First-principles data

vdW-DF-cx gives triclinic Ag<sub>4</sub>Hg<sub>2</sub>Ge<sub>2</sub>Te<sub>3</sub>SSe<sub>4</sub> (P1) (remark: doubtful: it includes the strain energy of another functional's geometry) a mixing energy relative to Ag<sub>2</sub>HgGeS<sub>2</sub>Se<sub>2</sub> and Ag<sub>2</sub>HgGeTe<sub>2</sub>Se<sub>2</sub> in the C2 structure of 8.332 meV atom⁻¹.